With HSE, we obtain for an O vacancy paired with an interstitial H atom in zirconium silicate (I4_1/amd, no. 141) (charge -2, spin 1/2, about C1 symmetry, nucleus: Si with 3 O at 1.70 to 1.72 Å, 2.75 Å from the atom with the most spin) (remark: the isotropic part lacks core polarization) a Fermi-contact hyperfine coupling a for silicon-29 of 60.1 MHz and a ²⁹Si dipolar hyperfine coupling T (A∥ = a_iso + 2T) of -4.56 MHz.
With rev-vdW-DF2, we obtain for an ordered monolayer of the carboxylic acid C12H22O2 (R-COOH → RCOO* + ½ H2, R = undec-10-enyl) on bare Al(111) (4.84 molecules per nm², 1 per cell) (remark: this kind of calculation missed its lab check; such changes were mostly too negative; a thicker slab binds a little more weakly) a work function difference (coated minus uncoated) of -1.38 eV.
With GGA-PBEsol, we obtain for wurtzite ZnO with 4.17% Li and 4.17% Sc on the cation sublattice (stress-free, one quasi-random Zn44Li2Sc2O48 cell, uniform polarization reversal through the layered hexagonal structure) (remark: the same calculation in r2SCAN+rVV10 missed its lab check; real films switch at far lower fields) an intrinsic coercive field from the maximum slope of the switching path, forward of 15.0 MV/cm and an intrinsic switching field from the maximum slope of the energy path, backward of 14.4 MV/cm.
Calculations on the band of the scissor of CH2 bonded to C and Si (one mode per cell) at the reacting site after the step O-H* + Si(nPr)Cl3 → O-Si(nPr)Cl2* + HCl on hydroxyl-terminated monoclinic HfO2(-111) with 2.3 terminal and 2.3 bridged OH per nm² (1.3 nm² cell) with GGA-PBEsol (remark: not checked against measurements; the product may have lower forms; rough, from few k-points) yield an in-plane IR intensity per cell (x + y) of 3.1 km/mol.